{"compound": "Cu2PNS2", "space_group": "Cmc21", "method": "DFT (r2SCAN)", "net magnetic moment μ [Bohr magnetons per atom]": 0.00}
{"compound": "CsSrBi", "space_group": "Pnma", "method": "r2SCAN+rVV10", "shear modulus μ [GPa]": 10.1, "Young's modulus E [GPa]": 25.9}
{"compound": "BaCu₂O₃", "space_group": "Cmmm", "method": "DFT (r2SCAN)", "calculated smallest valence-to-conduction band separation at the same k-point [eV]": 1.20}
{"compound": "Cd₂MnI₆", "space_group": "P3̄1m", "method": "r2SCAN+rVV10", "volume per atom [Å³/atom]": 35.1}
{"compound": "Ba2NiMnO6", "space_group": "Fm-3m", "method": "r2SCAN+U", "density ρ [g/cm^3]": 6.44}
{"compound": "NiTeO₄", "space_group": "I4₁md", "method": "r2SCAN+U", "calculated bandgap [eV]": 0.16}
{"compound": "AlVO4", "space_group": "C2/m", "method": "DFT (r2SCAN)", "calculated smallest valence-to-conduction band separation at the same k-point [eV]": 3.44}
{"compound": "Sc₂ICl₂", "space_group": "C2/m", "method": "r2SCAN+rVV10", "E_form [eV per atom]": -1.75}
{"compound": "AlTiTaO6", "space_group": "P2", "method": "DFT (r2SCAN)", "shear modulus μ [GPa]": 109, "Young's modulus E [GPa]": 282}
{"compound": "PbCu₅O₆", "space_group": "Imma", "method": "DFT (r2SCAN)", "density ρ [g/cm^3]": 7.38, "energy relative to competing phases [meV atom⁻¹]": 26, "cohesive energy per atom [eV per atom]": 4.09}
{"compound": "Cs₂NaLaP₂", "space_group": "P2₁/m", "method": "hybrid DFT (HSE06)", "calculated bandgap [eV]": 1.90}
{"compound": "thallium(I) iodate (TlIO₃)", "space_group": "R3m", "method": "G0W0 with spin-orbit coupling", "calculated bandgap [eV]": 4.15}
{"compound": "Rb₂Ba₂Te₃", "space_group": "I2₁3", "method": "r2SCAN+rVV10", "density ρ [g/cm^3]": 4.76, "cohesive energy per atom [eV per atom]": 3.63}
{"compound": "AgRuF₇", "space_group": "Cm", "method": "DFT (r2SCAN)", "E_form [eV per atom]": -1.71}
{"compound": "YNi₄Zn", "space_group": "P6̄m2", "method": "DFT (r2SCAN)", "volume per atom [Å³/atom]": 13.7}
{"compound": "anti-Ruddlesden–Popper Ca₄As₂O", "space_group": "I4/mmm", "method": "diffusion Monte Carlo on cohesion (with LDA's fixed nodes, against r2SCAN+rVV10)", "DMC correction to the cohesive energy [eV per atom]": -0.34}